Simulation summary

YZrP2 (space group R-3m), (10-10) surface, 7.7 Å film
functional: rMS-RPBEl
density of states within about 0.2 eV of the Fermi level: 0.638 states/eV per atom